Simulation summary

With r2SCAN, we obtain for the (100) surface plane of tetragonal ZnZr₃ [I4/mmm] a WF of 3.58 eV.
Calculations on the (211) surface plane of cubic calcium hexaboride [Pm3̄m] with r2SCAN yield a WF of 4.17 eV. As measured, CaB6 (Pm-3m) has a work function of 2.86 eV (Richardson constant 2.6 A/cm2K2).
With r2SCAN, we obtain for the (110) surface plane of tetragonal Pd₂RuTa [I4/mmm] a WF of 4.30 eV.
With r2SCAN, we obtain for the (010) surface plane of orthorhombic P₃Ti₅ [Pnma] a WF of 4.01 eV.
Calculations on the (011̄8) surface plane of rhombohedral ordered Hf₀.₂₅Ti₀.₇₅C [R3̄m] with r2SCAN yield a WF of 4.46 eV.
Calculations on the (201̄) surface plane of monoclinic AlN₃Zr₆ [P2₁/m] with r2SCAN yield a WF of 4.05 eV.
Calculations on the (210) surface plane of orthorhombic AuLa [Pnma] with r2SCAN yield a WF of 2.94 eV.
With r2SCAN, we obtain for the (101) surface plane of tetragonal CePd₂Si₂ [I4/mmm] a WF of 2.64 eV.
Calculations on the (0001) surface plane of hexagonal Al₅Co₂ [P6₃/mmc] (no spin) with r2SCAN yield a WF of 3.73 eV.
Calculations on the (213̄2) surface plane of hexagonal Ge₄Zr₅ [P6₃/mcm] with r2SCAN yield a WF of 3.73 eV.
Calculations on the (103) surface plane of tetragonal IrLa₄ [I4₁/amd] with PBEsol yield a WF of 2.63 eV.
With r2SCAN, we obtain for the (011) surface plane of orthorhombic N₂Ti₃ [Immm] a WF of 3.52 eV.
Calculations on the (51̄4̄3) surface plane of rhombohedral Nb₈Rh [R3̄] with r2SCAN yield a WF of 3.79 eV.
Calculations on the (015) surface plane of orthorhombic Pt₅Sc₆ [Immm] with r2SCAN+rVV10 yield a WF of 3.30 eV.
With r2SCAN, we obtain for the (001) surface plane of tetragonal Ga₄HgRh₅ [P4/mmm] a WF of 4.30 eV.
Calculations on the (011̄2) surface plane of trigonal CaN₃Ti₂ [P3̄m1] with r2SCAN yield a WF of 2.37 eV.